La₂CdAs₂P₂ (P2₁) by r2SCAN -> volume 25.0 Å³ per atom
HfTi2O6 (C2/m) by HSE06 -> theoretical direct gap Eg^dir 4.28 eV
InGaP2 (Pmc21) by derived from a search for surface states (r²SCAN) (remark: may differ on a face or cut of like energy) -> semi-local surface gap normalised to the bulk value, Eg,surf/Eg,bulk 92 %
Mn2CoGa (Imm2), (010) surface by r2SCAN -> WF 4.56 eV
FeSiN₂ (Cc) by r2SCAN -> volume 10.2 Å³ per atom
V5B6 (I41/amd) by revTPSS -> volume 8.6 Å³ per atom
Sc5Ir4Ga (Pmma), (100) surface by r2SCAN -> surface energy per unit area 1.76 J m-2
Bi₃Ni₃O₁₁ (Pn3̄) by r2SCAN -> formation enthalpy -1.06 eV/atom
Sr₂LaV₂O₇ (Cmcm) by r2SCAN -> volume 12.6 Å³ per atom
tin monoxide (SnO) (Pca2₁) by HSE06 -> theoretical energy band gap 2.39 eV; vs expt.: SnO (P4/nmm): band gap = 0.7 eV (indirect, optical absorption)
BaHfSb₂ (R3̄m) by r2SCAN -> net magnetic moment μ 0.00 μB per atom
LaNiSi2 (Cmcm), (110) surface, no spin by LDA -> WF 3.06 eV
SrSc₄Ru₄ (P4/nmm) by r2SCAN -> theoretical density 6.19 g/cc, formation energy with respect to competing phases 140 meV atom⁻¹, cohesive energy (E_coh) 5.14 eV/atom, total DOS at the Fermi energy 0.65 per eV per atom
ordered K₀.₅Na₂.₅As(010) surface (Immm) by r²SCAN+rVV10 -> surface energy per unit area 0.33 J m-2
dichromium boride (Cr₂B) (I4/mcm) by PBEsol -> incompressibility 315 GPa
Pt₃GaSi₅ (Pmn2₁) by r2SCAN -> incompressibility 152 GPa